{"formula": "ligand-exchange equilibrium [TeO(OH)2(H2O)] + H2O2 ⇌ [Te(HO2)(OH)3] + H2O in water", "case": "ligand, in any protonation state: peroxide", "xc": "LC-ωPBE-D3(BJ)/SMD//B3LYP-D4 with no outer waters", "remark": "not checked against measurements, and ωB97M-V/SMD's mean absolute error on binding constants is 9.3 log units", "log_10 K (25 °C)": -0.3}
{"formula": "ligand-exchange equilibrium [Sn(C2H3O2)(OH)3(H2O)2] + C2H4O2 ⇌ [Sn(C2H3O2)2(OH)2(H2O)2] + H2O in water", "case": "ligand, in any protonation state: acetate", "xc": "ωB97M-V/C-PCM//B3LYP-D4 with no outer waters", "remark": "not checked against measurements, and ωB97M-V/SMD's mean absolute error on binding constants is 9.3 log units", "log_10 K (25 °C)": 2.5}